DFT results

compound; system; functional; remark; log10 of the rate constant (s⁻¹) for reaction from the adsorbed state at 300 °C; log10 of the rate constant (s⁻¹) for reaction from the adsorbed state at 400 °C
a-SiO2 slab with a surface OH concentration of 4.1 per nm²; "reaction (O)2BCl* + H2O → (O)2B(OH)* + HCl (co-reactant's ligand exchange; following O-H* + BCl3 → O-BCl2* + HCl and then O-H* + O-BCl2* → (O)2BCl* + HCl; the grafted B is bonded to two O of the surface), in-plane supercell area of 1.45 nm²"; transition-state theory on HSE06-D3(BJ)//r²SCAN+rVV10 with a ωB97M-V cluster correction; "r2SCAN+rVV10 missed its lab check on barriers; one patch of a glass that a learned potential made"; 8.5; 9.0